First-principles data

crystal  space group  case  method  remark  defect formation energy [eV]
KTaO3 (potassium tantalate)  Pm-3m  neutral Ta vacancy, 35-atom supercell, referenced to the pure elements  BLYP  doubtful: it includes the strain energy of another functional's geometry  18.72
galena (PbS)  Fm-3m  neutral S-on-Pb antisite, 32-atom cell, S-rich  rSCAN  doubtful: it includes the strain energy of another functional's geometry  1.76